Relaxed structures from a DFT study of an Al vacancy near the interface of pseudomorphic Al0.5Ga0.5N on GaN(0001)

They can include metastable forms and reference structures, such as a clean host or a free molecule. Learned potentials proposed many of the starting structures, and made any amorphous part.

A periodic cell (Al79Ga240N320, charge +4, net moment 1 μB), relaxed in HSE06:
639
Lattice="12.7344 11.0283 0 -12.7344 11.0283 0 0 0 25.6158" pbc="T T T"
N 6.548 6.899 0.226
N 0.011 1.84 0.716
N 4.784 4.547 0.713
N -4.771 4.594 0.671
N -1.578 4.6 0.714
N 1.602 4.591 0.672
N -6.365 7.348 0.672
N -3.174 7.349 0.715
N 0.016 7.347 0.663
N 3.206 7.362 0.686
N -11.137 10.107 0.718
N -7.959 10.101 0.672
N -4.768 10.098 0.716
N -1.584 10.095 0.67
N 1.605 10.106 0.71
N 4.763 10.117 0.67
N 7.991 10.119 0.717
N 11.145 10.112 0.679
N -6.36 12.846 0.716
N -3.172 12.835 0.673
N -9.549 12.855 0.667
N 0.004 12.862 0.718
N 3.17 12.876 0.669
N 6.375 12.867 0.717
N 9.568 12.878 0.67
N -4.737 15.542 0.697
N -1.58 15.617 0.73
N 1.59 15.625 0.674
N 4.78 15.624 0.717
N 0.014 18.381 0.676
N 3.192 18.379 0.717
N -3.125 18.392 0.753
Ga -3.181 3.691 1.336
Ga -4.778 6.432 1.333
Ga 4.744 6.378 1.267
Ga -9.542 9.185 1.349
Ga -6.369 9.178 1.335
Ga -3.174 9.183 1.349
Ga -0.006 9.184 1.339
Ga -7.964 11.92 1.343
Ga -1.582 11.923 1.34
Ga 11.15 11.95 1.341
Ga 4.751 12.021 1.345
Ga 3.178 14.722 1.337
Ga 6.377 14.725 1.347
Ga -4.602 17.353 1.347
Ga 1.603 17.46 1.338
Ga 4.786 17.466 1.347
Ga 0.006 20.214 1.341
Ga 3.142 3.631 1.367
Ga -0.003 3.671 1.351
Ga -1.59 6.434 1.35
Ga 1.559 6.402 1.358
Ga 3.183 9.223 1.384
Ga 9.592 9.203 1.386
Ga 6.373 9.541 1.438
Ga -11.142 11.935 1.353
Ga -4.755 11.923 1.357
Ga 1.593 11.959 1.355
Ga 7.996 12.016 1.357
Ga -3.131 14.641 1.362
Ga -6.322 14.652 1.393
Ga 0.023 14.701 1.355
Ga -1.525 17.449 1.373
N 4.812 6.444 3.197
N -3.177 3.677 3.289
N 0.012 3.679 3.297
N 3.191 3.676 3.296
N -4.769 6.431 3.289
N -1.576 6.434 3.296
N 1.609 6.431 3.287
N -9.544 9.19 3.299
N -6.364 9.188 3.29
N -3.174 9.188 3.298
N 0.009 9.185 3.288
N 3.195 9.189 3.302
N 6.374 9.198 3.283
N 9.562 9.193 3.317
N -11.133 11.95 3.3
N -7.955 11.945 3.292
N -4.766 11.945 3.302
N -1.584 11.939 3.293
N 1.602 11.943 3.3
N 4.78 11.945 3.289
N 7.968 11.949 3.298
N 11.148 11.948 3.293
N -6.355 14.698 3.311
N -3.171 14.694 3.304
N 0.011 14.7 3.303
N 3.188 14.702 3.291
N 6.375 14.704 3.296
N -4.766 17.456 3.258
N -1.578 17.456 3.312
N 1.596 17.459 3.293
N 4.783 17.461 3.297
N 0.004 20.216 3.294
Ga 0.008 1.838 3.941
Ga -4.768 4.599 3.939
Ga -1.586 4.596 3.939
Ga 4.787 4.591 3.926
Ga -3.179 7.349 3.936
Ga 3.2 7.348 3.925
Ga 6.387 7.344 3.918
Ga -6.36 7.35 3.938
Ga 0.005 7.354 3.945
Ga -11.134 10.106 3.939
Ga -7.953 10.101 3.941
Ga -4.771 10.099 3.938
Ga -1.587 10.104 3.942
Ga 1.585 10.111 3.947
Ga 0.004 12.863 3.942
Ga 3.183 12.875 3.947
Ga 6.374 12.876 3.944
Ga 9.566 12.876 3.946
Ga 1.6 15.625 3.944
Ga 4.78 15.626 3.936
Ga -3.161 18.381 3.948
Ga 3.191 18.378 3.937
Ga 1.595 4.59 3.951
Ga 4.76 10.126 3.969
Ga 7.996 10.126 3.968
Ga 11.165 10.116 3.952
Ga -6.361 12.845 3.951
Ga -9.542 12.856 3.95
Ga -3.173 12.852 3.952
Ga -4.757 15.607 3.951
Ga -1.576 15.615 3.951
Ga 0.017 18.382 3.95
N 0.005 1.839 5.891
N -4.77 4.594 5.889
N -1.585 4.594 5.888
N 1.6 4.596 5.891
N 4.783 4.605 5.87
N -3.176 7.35 5.887
N 3.201 7.347 5.869
N -6.362 7.351 5.889
N 0.012 7.35 5.89
N 6.374 7.353 5.859
N -11.138 10.111 5.89
N -7.954 10.11 5.891
N -4.77 10.108 5.889
N -1.584 10.106 5.891
N 1.6 10.105 5.891
N 4.782 10.108 5.896
N 7.963 10.108 5.898
N 11.148 10.11 5.897
N -9.544 12.869 5.894
N -6.363 12.866 5.894
N -3.178 12.863 5.897
N 0.006 12.862 5.892
N 3.189 12.863 5.893
N 6.371 12.864 5.89
N 9.555 12.865 5.892
N -4.769 15.626 5.889
N -1.587 15.621 5.897
N 1.597 15.622 5.893
N 4.78 15.621 5.888
N -3.182 18.378 5.889
N 0.005 18.381 5.897
N 3.188 18.38 5.889
Ga -3.179 3.679 6.532
Ga 0.004 3.675 6.535
Ga 3.192 3.677 6.532
Ga -4.77 6.433 6.529
Ga -1.587 6.432 6.532
Ga 1.601 6.433 6.531
Ga 4.785 6.433 6.533
Ga -9.546 9.188 6.532
Ga -6.363 9.188 6.53
Ga -3.18 9.187 6.531
Ga 0.004 9.188 6.536
Ga 3.186 9.185 6.536
Ga 6.374 9.187 6.537
Ga 9.561 9.188 6.541
Ga -11.138 11.947 6.535
Ga -7.954 11.943 6.537
Ga -4.771 11.942 6.537
Ga -1.585 11.943 6.536
Ga 1.596 11.946 6.537
Ga 11.149 11.949 6.536
Ga 4.78 11.953 6.541
Ga 7.964 11.953 6.54
Ga -6.363 14.703 6.532
Ga -3.175 14.701 6.538
Ga 0.008 14.701 6.536
Ga 3.189 14.706 6.533
Ga 6.371 14.708 6.531
Ga -4.769 17.461 6.535
Ga -1.584 17.459 6.537
Ga 1.599 17.461 6.534
Ga 4.78 17.461 6.529
Ga 0.009 20.219 6.537
N -3.18 3.676 8.482
N 0.005 3.677 8.487
N 3.191 3.68 8.482
N -4.772 6.433 8.48
N -1.587 6.433 8.485
N 1.6 6.435 8.481
N 4.781 6.434 8.482
N -9.549 9.19 8.485
N -6.365 9.19 8.482
N -3.181 9.19 8.485
N 0.004 9.189 8.485
N 3.188 9.186 8.485
N 6.369 9.186 8.483
N 9.552 9.188 8.49
N -11.139 11.949 8.488
N -7.956 11.949 8.487
N -4.775 11.948 8.489
N -1.589 11.947 8.485
N 1.594 11.944 8.488
N 4.778 11.944 8.487
N 7.961 11.945 8.489
N 11.145 11.948 8.486
N -6.367 14.707 8.484
N -3.184 14.705 8.487
N 0.001 14.703 8.488
N 3.186 14.703 8.483
N 6.369 14.703 8.484
N -4.777 17.463 8.482
N -1.592 17.461 8.489
N 1.593 17.461 8.485
N 4.777 17.46 8.483
N 0.002 20.219 8.486
Ga 0.002 1.838 9.125
Ga -4.772 4.596 9.118
Ga -1.591 4.595 9.123
Ga 1.597 4.596 9.123
Ga 4.778 4.595 9.129
Ga 3.187 7.35 9.13
Ga -6.364 7.352 9.117
Ga -3.183 7.351 9.121
Ga 0.005 7.351 9.121
Ga 6.371 7.352 9.131
Ga -11.14 10.108 9.124
Ga -7.956 10.108 9.12
Ga -4.775 10.107 9.123
Ga -1.59 10.109 9.121
Ga 1.593 10.107 9.126
Ga 4.779 10.108 9.126
Ga 7.96 10.108 9.128
Ga 11.147 10.11 9.123
Ga -9.547 12.868 9.123
Ga -6.367 12.866 9.126
Ga -3.181 12.866 9.123
Ga 0 12.865 9.125
Ga 3.186 12.868 9.123
Ga 6.368 12.867 9.126
Ga 9.555 12.868 9.123
Ga -4.774 15.624 9.126
Ga -1.591 15.622 9.126
Ga 1.595 15.624 9.122
Ga 4.776 15.623 9.122
Ga -3.183 18.378 9.129
Ga 0.004 18.381 9.122
Ga 3.185 18.379 9.122
N -0.003 1.837 11.081
N -4.774 4.596 11.072
N -1.594 4.593 11.079
N 1.596 4.598 11.08
N 4.773 4.597 11.088
N 3.184 7.349 11.088
N -6.366 7.353 11.072
N -3.186 7.351 11.078
N 0.005 7.352 11.077
N 6.367 7.352 11.085
N -11.146 10.108 11.081
N -7.958 10.111 11.074
N -4.779 10.109 11.08
N -1.59 10.111 11.075
N 1.592 10.106 11.084
N 4.777 10.107 11.082
N 7.953 10.106 11.085
N 11.143 10.11 11.077
N -9.549 12.871 11.078
N -6.371 12.869 11.084
N -3.183 12.869 11.077
N -0.003 12.865 11.082
N 3.185 12.867 11.075
N 6.364 12.864 11.081
N 9.552 12.867 11.075
N -4.777 15.627 11.083
N -1.596 15.622 11.082
N 1.592 15.625 11.075
N 4.772 15.622 11.078
N -3.19 18.377 11.086
N 0 18.382 11.076
N 3.179 18.379 11.079
Ga -3.188 3.675 11.715
Ga 0 3.677 11.705
Ga 3.182 3.675 11.724
Ga -4.779 6.432 11.713
Ga -1.592 6.434 11.704
Ga 1.59 6.433 11.723
Ga 4.777 6.434 11.721
Ga -9.55 9.191 11.705
Ga -6.371 9.188 11.715
Ga -3.184 9.191 11.704
Ga -0.004 9.189 11.716
Ga 3.184 9.19 11.714
Ga 6.364 9.187 11.728
Ga 9.552 9.191 11.709
Ga -11.142 11.948 11.706
Ga -7.962 11.945 11.717
Ga -4.774 11.948 11.707
Ga -1.596 11.946 11.717
Ga 1.592 11.95 11.706
Ga 4.772 11.948 11.717
Ga 7.96 11.949 11.707
Ga 11.139 11.946 11.718
Ga -6.368 14.706 11.716
Ga -3.186 14.703 11.72
Ga 0.001 14.706 11.707
Ga 3.18 14.705 11.716
Ga 6.368 14.707 11.704
Ga -4.78 17.461 11.729
Ga -1.59 17.462 11.709
Ga 1.588 17.461 11.717
Ga 4.776 17.463 11.704
Ga -0.003 20.217 11.718
N -3.217 3.66 13.682
N 0.027 3.694 13.661
N 3.155 3.661 13.699
N -4.809 6.416 13.681
N 1.562 6.419 13.698
N -1.565 6.451 13.659
N 4.803 6.451 13.684
N -9.524 9.208 13.66
N -6.401 9.173 13.683
N -3.157 9.209 13.659
N -0.035 9.175 13.684
N 3.211 9.204 13.676
N 6.334 9.169 13.703
N 9.579 9.208 13.665
N -7.992 11.929 13.686
N -1.627 11.932 13.686
N 4.741 11.931 13.685
N 11.109 11.929 13.686
N -11.115 11.965 13.662
N -4.748 11.966 13.663
N 1.618 11.967 13.661
N 7.986 11.965 13.662
N -6.344 14.725 13.678
N -3.218 14.689 13.689
N 0.025 14.725 13.663
N 3.149 14.689 13.683
N 6.394 14.724 13.658
N -4.814 17.447 13.704
N 1.557 17.446 13.685
N -1.566 17.48 13.665
N 4.802 17.48 13.658
N -0.034 20.201 13.687
Ga -0.002 1.838 14.273
Al -4.781 4.596 14.258
Ga -1.595 4.597 14.271
Al 1.584 4.593 14.26
Ga 4.775 4.6 14.295
Al -6.373 7.352 14.258
Ga -3.188 7.354 14.27
Al -0.01 7.355 14.258
Ga 3.185 7.352 14.292
Al 6.36 7.351 14.287
Ga -11.144 10.108 14.274
Al -7.964 10.106 14.26
Ga -4.778 10.109 14.272
Al -1.6 10.111 14.259
Ga 1.585 10.116 14.27
Al 4.771 10.115 14.263
Ga 7.963 10.114 14.275
Al 11.14 10.109 14.264
Al -9.555 12.86 14.26
Ga -6.369 12.863 14.274
Al -3.189 12.867 14.263
Ga -0.003 12.871 14.273
Al 3.178 12.87 14.259
Ga 6.367 12.872 14.271
Al 9.548 12.868 14.26
Al -4.777 15.622 14.267
Ga -1.593 15.627 14.278
Al 1.586 15.625 14.261
Ga 4.774 15.627 14.272
Ga -3.181 18.384 14.277
Al -0.005 18.38 14.264
Ga 3.182 18.381 14.273
N 0.022 1.853 16.236
N -4.813 4.579 16.157
N -1.569 4.613 16.233
N 1.549 4.573 16.162
N -6.406 7.334 16.157
N -0.043 7.338 16.159
N 6.321 7.331 16.212
N -3.163 7.37 16.231
N -11.121 10.123 16.236
N -7.997 10.089 16.16
N -4.753 10.126 16.234
N -1.632 10.094 16.159
N 1.609 10.133 16.233
N 4.737 10.1 16.164
N 7.988 10.13 16.241
N 11.104 10.09 16.165
N -9.589 12.842 16.162
N -6.344 12.88 16.24
N -3.222 12.851 16.165
N 0.02 12.888 16.235
N 3.144 12.854 16.159
N 6.392 12.888 16.233
N 9.516 12.851 16.159
N -4.81 15.605 16.17
N -1.571 15.644 16.244
N 1.552 15.609 16.161
N 4.798 15.643 16.233
N -3.159 18.399 16.242
N -0.041 18.362 16.165
N 3.205 18.397 16.235
N 4.798 4.62 16.286
N 3.212 7.366 16.282
Ga -3.201 3.675 16.792
Al -0.01 3.674 16.789
Ga 3.154 3.656 16.782
Ga -4.793 6.43 16.792
Al -1.601 6.436 16.787
Ga 1.556 6.422 16.778
Al 4.773 6.437 16.842
Al -9.552 9.19 16.792
Ga -6.382 9.183 16.793
Al -3.186 9.193 16.789
Ga -0.02 9.191 16.79
Al 3.177 9.214 16.777
Ga 6.356 9.209 16.785
Al 9.555 9.194 16.798
Al -11.148 11.943 16.79
Ga -7.973 11.934 16.794
Al -4.773 11.945 16.791
Ga -1.606 11.944 16.794
Ga 11.127 11.942 16.796
Al 1.588 11.961 16.787
Ga 4.76 11.96 16.79
Al 7.961 11.961 16.788
Al -6.353 14.696 16.79
Ga -3.192 14.697 16.803
Al 0 14.712 16.793
Ga 3.168 14.708 16.794
Al 6.366 14.714 16.789
Ga -4.772 17.451 16.793
Al -1.591 17.467 16.8
Ga 1.577 17.459 16.798
Al 4.774 17.466 16.791
Ga -0.014 20.212 16.799
N 0.022 3.692 18.69
N -1.574 6.452 18.687
N -9.525 9.209 18.691
N -3.156 9.209 18.688
N 3.199 9.241 18.68
N 9.579 9.204 18.705
N -11.122 11.958 18.691
N -4.742 11.961 18.693
N 1.615 11.981 18.689
N 7.989 11.981 18.689
N -6.318 14.708 18.698
N 0.024 14.732 18.693
N 6.394 14.731 18.689
N -1.571 17.485 18.708
N 4.8 17.484 18.689
N 3.127 3.638 18.756
N -3.223 3.662 18.758
N -4.817 6.417 18.756
N 1.525 6.409 18.753
N -6.405 9.171 18.758
N -0.041 9.176 18.759
N 6.334 9.203 18.758
N -7.996 11.926 18.763
N -1.63 11.932 18.761
N 4.735 11.946 18.756
N 11.102 11.927 18.763
N -3.224 14.689 18.777
N 3.143 14.696 18.758
N -4.797 17.441 18.767
N 1.549 17.448 18.764
N -0.042 20.198 18.766
N 4.798 6.455 18.868
Ga 3.083 7.417 19.249
Ga -0.003 1.837 19.319
Ga 4.775 4.489 19.258
Al -4.789 4.597 19.319
Ga -1.597 4.6 19.317
Al 1.563 4.582 19.313
Al -6.382 7.348 19.32
Ga -3.193 7.357 19.317
Al -0.042 7.355 19.313
Al 6.434 7.406 19.271
Ga -11.143 10.103 19.321
Al -7.971 10.096 19.32
Ga -4.774 10.104 19.318
Al -1.611 10.11 19.317
Ga 1.57 10.143 19.313
Al 4.758 10.136 19.302
Ga 7.981 10.143 19.312
Al 11.135 10.107 19.327
Al -9.573 12.835 19.318
Ga -6.356 12.84 19.32
Al -3.193 12.861 19.322
Ga -0.005 12.883 19.318
Al 3.168 12.881 19.316
Ga 6.369 12.886 19.317
Al 9.543 12.873 19.319
Al -4.776 15.623 19.336
Ga -1.586 15.631 19.327
Al 1.579 15.628 19.322
Ga 4.776 15.635 19.319
Ga -3.173 18.386 19.344
Al -0.012 18.378 19.33
Ga 3.184 18.384 19.321
N -4.815 4.578 21.217
N 1.553 4.575 21.218
Al 4.754 6.437 21.151
N -6.41 7.332 21.217
N -0.047 7.335 21.215
N 6.34 7.369 21.207
N -8.001 10.085 21.219
N -1.635 10.091 21.216
N 4.719 10.106 21.201
N 11.095 10.085 21.228
N -9.594 12.84 21.22
N -3.227 12.85 21.222
N 3.137 12.859 21.214
N 9.514 12.853 21.217
N 1.545 15.609 21.219
N -0.059 18.359 21.23
N 0.024 1.854 21.288
N -1.564 4.614 21.285
N 4.798 4.595 21.281
N -3.162 7.37 21.284
N 3.18 7.387 21.27
N -11.122 10.121 21.289
N -4.751 10.123 21.286
N 1.609 10.137 21.286
N 7.991 10.141 21.282
N -6.342 12.879 21.292
N 0.019 12.892 21.287
N 6.391 12.89 21.288
N -4.827 15.625 21.258
N -1.574 15.646 21.299
N 4.799 15.645 21.287
N -3.201 18.387 21.346
N 3.202 18.397 21.288
Ga -3.201 3.679 21.846
Al -0.011 3.672 21.849
Ga 3.152 3.654 21.821
Ga -4.796 6.43 21.848
Al -1.606 6.434 21.843
Ga 1.553 6.422 21.816
Ga -6.382 9.178 21.849
Al -3.186 9.189 21.849
Ga -0.025 9.192 21.838
Al 3.176 9.218 21.817
Ga 6.346 9.226 21.787
Al -11.154 11.937 21.846
Ga -7.976 11.925 21.843
Al -4.769 11.937 21.846
Ga -1.604 11.942 21.846
Ga 11.125 11.943 21.848
Al 1.586 11.97 21.84
Ga 4.753 11.972 21.837
Al 7.962 11.971 21.846
Al -6.363 14.69 21.838
Ga -3.187 14.693 21.848
Ga 3.166 14.716 21.847
Al -9.554 9.187 21.853
Al 9.546 9.2 21.859
Al 0 14.714 21.854
Al 6.366 14.719 21.85
Ga -4.843 17.467 21.878
Al -1.603 17.462 21.868
Ga 1.572 17.459 21.851
Al 4.772 17.468 21.852
Ga -0.017 20.21 21.854
N 0.04 3.698 23.75
N -1.572 6.448 23.743
N -3.146 9.203 23.748
N 3.21 9.237 23.734
N 6.328 9.509 23.715
N -4.725 11.947 23.748
N -11.127 11.951 23.746
N 1.619 11.991 23.744
N -6.318 14.685 23.75
N 3.137 3.636 23.799
N -3.215 3.668 23.81
N -4.816 6.415 23.811
N 1.54 6.408 23.795
N -9.524 9.207 23.751
N -6.403 9.168 23.812
N -0.033 9.168 23.809
N 9.578 9.211 23.769
N -8 11.917 23.813
N -1.619 11.921 23.81
N 11.105 11.93 23.814
N 4.72 11.971 23.809
N 8.002 12.003 23.751
N -3.211 14.673 23.815
N 0.028 14.733 23.755
N 3.141 14.705 23.81
N 6.399 14.736 23.75
N 1.545 17.446 23.814
N -1.59 17.48 23.771
N 4.804 17.486 23.75
N -0.045 20.194 23.818
N -4.919 17.441 23.984
Ga -0.001 1.838 24.381
Al -4.78 4.601 24.387
Ga -1.592 4.598 24.379
Al 1.573 4.579 24.401
Al -6.376 7.347 24.389
Ga -3.196 7.351 24.38
Al -0.071 7.355 24.386
Ga -11.144 10.093 24.384
Al -7.968 10.082 24.392
Ga -4.767 10.083 24.383
Al -1.606 10.104 24.389
Al 11.154 10.12 24.397
Ga 1.536 10.18 24.38
Al 4.712 10.191 24.398
Ga 8.022 10.176 24.387
Al -9.586 12.793 24.391
Ga -6.341 12.766 24.389
Al -3.172 12.836 24.393
Ga -0.008 12.886 24.383
Al 3.162 12.906 24.384
Ga 6.37 12.897 24.375
Al 9.561 12.89 24.386
Al -4.755 15.494 24.445
Ga -1.579 15.622 24.398
Al 1.584 15.634 24.391
Ga 4.777 15.638 24.379
Al -0.002 18.379 24.395
Ga 3.184 18.38 24.381
Ga 4.788 4.192 24.488
Ga 2.849 7.563 24.47
Ga -3.127 18.431 24.451
N 6.597 6.727 24.597
